Calculated properties

Task: estimate the r²SCAN result for ScHf3Pt2 intermetallic in Pmc2_1.
Answer: formation energy -0.93 eV/atom

Task: estimate the r²SCAN result for Rb3KZn2Sn2 in Pm.
Answer: formation energy -0.24 eV/atom

Task: estimate the PET-OMat-S (machine-learned potential) result for ZrHf2S in Cmcm.
Answer: formation energy -0.74 eV/atom

Task: estimate the TM result for MoOBr3Cl in P1 (remark: doubtful: it includes the strain energy of another functional's geometry).
Answer: formation energy -1.04 eV/atom

Task: estimate the PBEsol result for CaSc2Zn9 intermetallic in C2/m.
Answer: formation energy -0.31 eV/atom

Q: What does r²SCAN give for Pt6Ag3AuCu4 intermetallic in P1?
A: The formation energy is -0.04 eV/atom.

Task: estimate the PET-OMat-S (machine-learned potential) result for LaCo2Ga5 in Immm.
Answer: formation energy -0.43 eV/atom

Task: estimate the r2SCAN+D3(BJ) result for the barium hafnium selenide Ba2HfSe4 in I4/mmm.
Answer: formation energy -2.05 eV/atom